Crystal & Space group & System & Method & Result \\
\hline
NiAl$_{2}$ & Fm-3m & cell parameters taken from PdAl$_{2}$ & HSEsol & density of states within about 0.2 eV of the Fermi level 0.364 states/eV per atom; largest spin moment on one atom 0.000 μB \\
Ga$_{2}$AlTe$_{4}$ & P1 & - & GGA-PBEsol & density of states within about 0.4 eV of the Fermi level 0.239 states/eV per atom; energy relative to the I-42m order 9.522 meV/atom \\
Cd$_{5}$HgS$_{3}$Se$_{3}$ & P3m1 & - & Stillinger-Weber (force field) & bulk modulus 58 GPa \\
ordered InTe$_{0.5}$Se$_{0.5}$ & Fmmm & -1.5% biaxial strain parallel to (010) & HSE & theoretical smallest direct gap 0.231 eV; energy relative to the unstrained cell 2.535 meV/atom; mean in-plane stress, positive in tension -0.879 GPa \\